SrSnO3 [R-3c]
functional: r²SCAN
formation enthalpy: -2.48 eV/atom

SrGeB₂O₆ [R3̄]
functional: r²SCAN
formation enthalpy: -2.59 eV/atom

SnZnAg₂Te₃S [Cm]
functional: r²SCAN+rVV10
formation enthalpy: -0.26 eV/atom

IrPr₃O₇ [Cmcm]
functional: r²SCAN
formation enthalpy: -2.76 eV/atom

La2MgNiO6 [R-3]
functional: r²SCAN+U
formation enthalpy: -2.83 eV/atom

AgRb₂Br₃ [Pnma]
functional: r²SCAN+rVV10
formation enthalpy: -1.48 eV/atom

NbSe₂Br₂ [C2/m]
functional: r²SCAN+rVV10
formation enthalpy: -0.90 eV/atom

ZrTeO₅ [C2/c]
functional: r²SCAN
formation enthalpy: -2.17 eV/atom